DFT results

PET-MAD (a learned potential) run on elementary diffusion step of lead along O–Si(IV)–O at the SiO2/Si(110) interface with -0.1% applied strain (model A, around site 20, Si–O–Si bridge angles 139° and 135°) finished: formation energy with respect to the atom in crystalline silicon = 5.06 eV, hopping barrier = 0.48 eV
PET-MAD (a learned potential) run on O_ads on Ir(111) covered with one monolayer of Rh and then dosed with 3 L of O2 at 400 K finished: adsorption energy E_ads of the final O adatoms = -2.49 eV, mean adsorption energy of oxygen = -2.64 eV